Calculations on V4Zn2N (Fd-3m) with r2SCAN meta-GGA yield a density of 6.93 g/cm³, a cohesive energy of 4.16 eV/atom and a states at Fermi level of 0.573 per eV per atom.

With r2SCAN meta-GGA, we obtain for Ti2Ta2N3 (R-3m) a density of 10.63 g/cm³, an energy above competing phases of 43 meV/atom, a cohesive energy of 7.17 eV/atom and a states at Fermi level of 0.45 per eV per atom.

With r2SCAN meta-GGA, we obtain for Fe3Pd3Pt2 (C222) a density of 12.85 g/cm³, an energy above competing phases of 22 meV/atom, a cohesive energy of 4.94 eV/atom and a states at Fermi level of 0.43 per eV per atom.

With r2SCAN meta-GGA, we obtain for LiLaHf2N4 (Cmcm) (spin-paired calculation) a density of 9.43 g/cm³ and a cohesive energy of 6.41 eV/atom.

Calculations on Th2HfO6 (P-3m1) with r2SCAN meta-GGA yield a density of 10.21 g/cm³, an energy above competing phases of 101 meV/atom and a cohesive energy of 7.88 eV/atom.

Calculations on VNi3P3 (Pmmn) with r²SCAN+rVV10 yield a density of 6.27 g/cm³, an energy above competing phases of 103 meV/atom, a cohesive energy of 4.88 eV/atom and a states at Fermi level of 0.39 per eV per atom.

Calculations on Li6Cu5AuAs2OCl2 (P4/mmm) with SCAN yield a density of 5.52 g/cm³ and a states at Fermi level of 0.20 per eV per atom.

With DFT (PBEsol), we obtain for RuIrSn6 (P4/n) a density of 9.47 g/cm³ and a states at Fermi level of 0.38 per eV per atom.